Simulation summary

We ran PBEsol ΔSCF on r²SCAN+rVV10 geometries on a W atom (bonded to 4 N, and to 2 O of the surface) of intact adsorbed W(NtBu)2(NMe2)2 on bare α-Al2O3 (0001) substrate (coverage 0.73 per nm²) (remark: not checked against measurements; less sure, as electrons probably drifted into a level that the hole pulls down; less sure for a transition metal in a compound) and found that its core-level W 4f7/2 binding-energy shift (relative to W bonded to 4 N in gaseous W(NtBu)2(NMe2)2) is 1.58 eV.
We ran r²SCAN ΔSCF on r²SCAN+rVV10 geometries on a surface W atom (bonded to 6 C; 2.8 Å below the surface's top heavy atom; one of 12 alike) of bare WC(0001), ending in W (remark: its lab check passed, but had no case like this; the slab is probably too thin, so it may be 0.4 eV off) and found that its core-level W 4f7/2 binding-energy shift (relative to the substrate's own line) is 0.38 eV, its initial-state part of the W 4f7/2 shift (relative to the substrate's own line) is 0.42 eV and its final-state (screening) part of the W 4f7/2 shift (relative to the substrate's own line) is -0.04 eV.